Calculated properties

Q: What does vdW-DF2 give for BeHg4Se5 (I-4)?
A: The lowest ω_opt(Γ) (< 0 if imaginary) is 16.94 cm-1.

Q: What does GGA-PBEsol give for Al₂GaInPSb₃ (Cm, monoclinic) (remark: doubtful: the gap is so narrow that the bands may be inverted)?
A: The electron effective mass is 0.14 m₀.

Task: estimate the TASK result for mercury zinc telluride (HgZn₅Te₆) (P3m1, trigonal).
Answer: direction-averaged hole mass mh (harmonic mean) 0.342 m₀

Q: What does MACE-MPA-0 (machine-learned potential) give for Mg2AuZn3 (R-3m)?
A: The lowest ω_opt(Γ) (< 0 if imaginary) is 38.80 cm-1.

Task: estimate the r²SCAN result for barium platinum oxide (BaPtO₃) (Cmcm, orthorhombic).
Answer: ΔHf -1.61 eV/atom

Q: What does optB86b-vdW give for ZnY2ScN (P4/mmm)?
A: The volume is 19.8 Å3/atom.

Task: estimate the HISS result for lanthanum magnesium zinc nitride (La₂MgZnN) (P4/mmm, tetragonal) (at 4.5 GPa).
Answer: lowest ω_opt(Γ) (< 0 if imaginary) -71.27 cm-1

Q: What does PET-OMat-S (machine-learned potential) give for Be2Zn4Se2TeS3 (Cm)?
A: The volume is 20.7 Å3/atom.

Task: estimate the PET-OMAD-S (machine-learned potential) result for hafnium cadmium carbide (Hf₂CdC) (R3m, rhombohedral) (remark: without LO-TO splitting).
Answer: maximum zone-center phonon frequency (no LO-TO splitting) 611 cm-1

Task: estimate the GGA-PBEsol result for Ca2CuNiGe2 (P-4m2).
Answer: elastic stiffness coefficient c33 93.81 GPa, elastic stiffness coefficient c44 34.66 GPa, isotropically averaged Drude plasma energy 4.085 eV, bare in-plane plasma frequency ωp,ab 4.753 eV, c-axis Drude plasma frequency 2.211 eV and ρ × λ (directional average) 14.29 10⁻¹⁶ Ω m²

Task: estimate the r²SCAN result for AgBr₄I₂Na₂Y (P1, triclinic).
Answer: ΔHf -1.67 eV/atom

Task: estimate the HISS result for the Mg-In compound Mg₅In (R32, rhombohedral).
Answer: density of states within about 0.2 eV of the Fermi energy 0.344 states/eV per atom